First-principles data

Within PBEsol, the (112̄0) face of InNaS₂ (R3̄m, No. 166) (d_slab = 3.8 Å) is found to have an average distance from each atom to its closest neighbor of 2.545 Å, a slab thickness d between the centres of the outermost atoms of 2.280 Å and a shortest interatomic distance of 2.471 Å.
The (1 1 0) face of SnHfS₄ (Imma, No. 74) (d_slab = 5.1 Å) was studied in r2SCAN, where its surface energy σ equals 0.43 J m⁻².
Ga replacing Si (Ga_Si) (site 5 of 5) in ordered Sn₀.₀₆₂₅Ge₀.₀₆₂₅Si₀.₈₇₅ (P4̄2m, No. 111) (site fraction 1/28) was studied in PBE0 (remark: doubtful), where its total magnetic moment per cell equals 0.500 μ_B and its maximum local spin moment equals 0.056 μ_B.
The (1 0 0) face of ordered ZnSe₀.₅Te₀.₂₅S₀.₂₅ (I4̄2m, No. 121) (d_slab = 8.5 Å) was studied in r2SCAN, where its electron affinity equals 3.83 eV.